Computed values

crystal	system	functional	density of states N(E) averaged over approximately EF ± 0.2 eV [states/eV per atom]	⟨vF⟩ [10⁵ m/s]	strain energy per atom [meV per atom]	σ_uniaxial (tensile > 0) [GPa]
1T-SiTe2	+1.5% uniaxial deformation along [11-20]	rVV10	0.524	4.854	0.791	0.551